Calculated properties

Task: estimate the DFT-r2SCAN result for Si at the [1-100](11-22) STGB in hcp Ru (tilt axis [1-100], boundary plane (11-22)) (one solute atom per 0.95 nm²) (remark: only its sign was checked against measurements; the host has moments that may be an artifact).
Answer: effect of solute on work of separation, per solute atom, Rice-Wang (positive = cohesion-enhancing, negative = embrittling), ground-state solute site on either fracture surface -1.33 eV and change in work of separation per area, solute in the most favourable surface site on either side of the fracture -0.23 J/m^2

Task: estimate the DFT-PBEsol result for Si at the [1-10] Σ11 (113) symmetric tilt grain boundary in bcc Mo (one solute atom per 0.99 nm²) (remark: only its sign in r2SCAN was checked against measurements).
Answer: effect of solute on work of separation, per solute atom, Rice-Wang (positive = cohesion-enhancing, negative = embrittling), ground-state solute site on either fracture surface -0.26 eV

Q: What does RPBE give for Mg at the fcc Cu Σ5 (210)[001] symmetric tilt GB (one solute atom per 0.86 nm²) (remark: only its sign in r2SCAN was checked against measurements)?
A: The effect of solute on work of separation, per solute atom, Rice-Wang (positive = cohesion-enhancing, negative = embrittling), ground-state solute site on either fracture surface is -0.07 eV.